At the r2SCAN+U level, BaFeSi4O10 (space group P21212) shows a theoretical density of 3.41 g/cm^3 and an energy above the lowest-energy combination of other phases of -1 meV/atom. When BaFeSi4O10 (gillespite, P4/ncc) is measured, the density is 3.404 g/cm³ (calculated from cell, X-ray). According to r2SCAN+rVV10, trigonal Nb2Zn2Se5 (space group P3m1) has a theoretical density of 6.21 g/cm^3, an energy above the lowest-energy combination of other phases of 233 meV/atom, a cohesive energy of 4.10 eV per atom and a Fermi-level density of states of 0.49 per eV per atom. At the r²SCAN level, ZnSiN2 (space group R-3m) shows a theoretical density of 5.91 g/cm^3, an energy above the lowest-energy combination of other phases of 485 meV/atom and a cohesive energy of 4.41 eV per atom. According to r²SCAN, monoclinic V11MnN6H2 (space group Cm) has a theoretical density of 6.16 g/cm^3, an energy above the lowest-energy combination of other phases of 42 meV/atom, a cohesive energy of 5.33 eV per atom and a Fermi-level density of states of 0.50 per eV per atom. At the r²SCAN level, tetragonal Zn2Fe4Ba3As4P2 (space group I4/mmm) shows a theoretical density of 5.87 g/cm^3, an energy above the lowest-energy combination of other phases of 17 meV/atom, a cohesive energy of 3.83 eV per atom and a Fermi-level density of states of 0.04 per eV per atom. At the r2SCAN+rVV10 level, PtN2O7 (space group P-1) shows a theoretical density of 4.39 g/cm^3, an energy above the lowest-energy combination of other phases of 24 meV/atom and a cohesive energy of 3.89 eV per atom. At the r²SCAN level, orthorhombic Be7Si2O11 (space group Pna2_1) shows a theoretical density of 3.03 g/cm^3, an energy above the lowest-energy combination of other phases of 59 meV/atom and a cohesive energy of 6.28 eV per atom. According to r2SCAN+rVV10, trigonal Sn2ZrSe6 (space group P-31m) has a theoretical density of 5.56 g/cm^3, an energy above the lowest-energy combination of other phases of 75 meV/atom and a cohesive energy of 3.98 eV per atom.